Computed values

uncovered (111) face of copper, surface Cu atom (bonded to 9 Cu, and to In of the adsorbate; level with the adsorbate-free surface's top heavy atom; one of 3 alike) beside the adsorbed product of the step InMe3 → InMe2* + Me*, coverage 1.14 per nm² / r²SCAN+rVV10 (remark: the product may have lower forms) / minimum bond distance r_min(Cu–Cu): 2.49 Å / largest bonded Cu–Cu distance: 2.54 Å / Cu–In bond length to the adsorbate: 2.66 Å